{"compound": "Ga2NCl", "space_group": "P-6m2, no. 187", "system": "under an applied pressure of 8 GPa", "method": "rev-vdW-DF2", "change in volume [%]": -18.31}
{"compound": "Y2InGaO6", "space_group": "P-6m2, no. 187", "system": "under an applied pressure of 8 GPa", "method": "GGA-PBEsol", "change in volume [%]": -4.341}
{"compound": "ZrTiO4", "space_group": "R-3m", "system": "at 1.5 GPa", "method": "GGA-PBEsol", "change in volume [%]": -0.566}
{"compound": "Li2BiSbO6", "space_group": "P4/m, no. 83", "system": "under an applied pressure of 12 GPa", "method": "GGA-PBE", "change in volume [%]": -8.045}
{"compound": "ZrTiSe4", "space_group": "P-4m2", "system": "at 1.5 GPa", "method": "GGA-PBEsol", "change in volume [%]": -1.665}
{"compound": "TaMoS2Te2", "space_group": "P3m1, no. 156", "system": "under an applied pressure of 3 GPa", "method": "PBE+D3(BJ)", "change in volume [%]": -4.831}
{"compound": "K2NaBiF6", "space_group": "P4/mmm, no. 123", "system": "under an applied pressure of 1.5 GPa", "method": "GGA-PBEsol", "change in volume [%]": -4.089}
{"compound": "HfZrSnS6", "space_group": "P3m1, no. 156", "system": "under an applied pressure of 8 GPa", "method": "GGA-PBE", "change in volume [%]": -9.188}
{"compound": "LaScAl2O6", "space_group": "P4/mmm, no. 123", "system": "under an applied pressure of 15 GPa", "method": "GGA-PBE", "change in volume [%]": -6.426}
{"compound": "Pb6S3Se2Te", "space_group": "P4/mmm, no. 123", "system": "under an applied pressure of 0.5 GPa", "method": "GGA-PBEsol", "change in volume [%]": -0.904}
{"compound": "Co2NiGe6", "space_group": "P-3m1, no. 164", "system": "under an applied pressure of 9 GPa", "method": "LDA", "change in volume [%]": -5.275}
{"compound": "AlB3N4", "space_group": "R3m, no. 160", "system": "under an applied pressure of 4.5 GPa", "method": "GGA-PBE", "change in volume [%]": -1.468}
{"compound": "t-lanthanum niobate", "system": "under an applied pressure of 9 GPa", "method": "GGA-PBE", "change in volume [%]": -7.073}
{"compound": "W3MoS8", "space_group": "P-6m2", "system": "at 4 GPa", "method": "PBE+D3(BJ)", "change in volume [%]": -5.653}
{"compound": "TaVS5", "space_group": "I4mm, no. 107", "system": "under an applied pressure of 1 GPa", "method": "GGA-PBEsol", "change in volume [%]": -1.792}
{"compound": "Sn2PtSe6", "space_group": "P-3m1, no. 164", "system": "under an applied pressure of 6 GPa", "method": "PBE+D3(BJ)", "change in volume [%]": -10.00}
{"compound": "1T-titanium diselenide", "system": "under an applied pressure of 1 GPa", "method": "PBE+D3(BJ)", "change in volume [%]": -2.105}
{"compound": "Sn2AsI", "space_group": "R-3m", "system": "at 6 GPa", "method": "LDA", "change in volume [%]": -9.749}
{"compound": "WReO6", "space_group": "P4/mmm", "system": "at 10 GPa", "method": "GGA-PBE", "change in volume [%]": -3.807}
{"compound": "Ni8SiGe3", "space_group": "P-6m2", "system": "at 8 GPa", "method": "GGA-PBE", "change in volume [%]": -3.984}
{"compound": "Cd2SeTe", "space_group": "P-6m2", "system": "at 3 GPa", "method": "GGA-PBE", "change in volume [%]": -4.926}
{"compound": "LiTi8O13", "space_group": "R-3, no. 148", "system": "under an applied pressure of 8 GPa", "method": "GGA-PBEsol", "change in volume [%]": -4.207}
{"compound": "CuPt-ordered InGaSb2", "system": "under an applied pressure of 2 GPa", "method": "GGA-PBEsol", "change in volume [%]": -3.877}
{"compound": "Ta3SeI7", "space_group": "P63mc", "system": "at 4 GPa", "method": "PBE+D3(BJ)", "change in volume [%]": -9.030}
{"compound": "Li8HfO6", "space_group": "R-3, no. 148", "system": "under an applied pressure of 6 GPa", "method": "GGA-PBEsol", "change in volume [%]": -5.124}
{"compound": "alpha-Ti", "space_group": "P63/mmc", "system": "at 16 GPa", "method": "GGA-PBEsol", "change in volume [%]": -10.52}
{"compound": "InAlN2", "space_group": "P3m1, no. 156", "system": "under an applied pressure of 5 GPa", "method": "GGA-PBEsol", "change in volume [%]": -2.874}
{"compound": "Au2O3I", "space_group": "R-3m, no. 166", "system": "under an applied pressure of 4 GPa", "method": "GGA-PBEsol", "change in volume [%]": -5.023}
{"compound": "SnWSeTe3", "space_group": "P3m1, no. 156", "system": "under an applied pressure of 2 GPa", "method": "rev-vdW-DF2", "change in volume [%]": -4.986}
{"compound": "CdCoO3", "space_group": "P4/mmm, no. 123", "system": "under an applied pressure of 6 GPa", "method": "GGA-PBEsol", "change in volume [%]": -3.192}
{"compound": "wurtzite magnesium telluride", "space_group": "P63mc, no. 186", "system": "under an applied pressure of 4 GPa", "method": "GGA-PBEsol", "change in volume [%]": -8.705}
{"compound": "Rb2Sn2H5Br", "space_group": "P4/mmm, no. 123", "system": "under an applied pressure of 4 GPa", "method": "GGA-PBE", "change in volume [%]": -14.76}